Calculations on RuRh$_{3}$Co$_{2}$ [C2/m, no. 12] (+1.2% biaxial strain in the (001) plane) with GGA-PBEsol yield a cell length a of 4.594 angstrom, a unit cell dimension b of 7.927 angstrom, a c of 4.462 angstrom, a ρ of 11.47 g/cm^3, a mean nearest-neighbor separation of 2.583 angstrom and a d$_{min}$(Ru–first shell) of 2.573 angstrom.
With DFT-LDA, we obtain for V$_{2}$Te$_{3}$ [R-3, no. 148] a density of electronic states g(E) within roughly 0.2 eV on either side of the Fermi level of 1.053 states/eV per atom, an electron spin polarization in an energy window around E$_{F}$ of 64.83 % and a highest spin moment of any atom of 1.868 μ_B.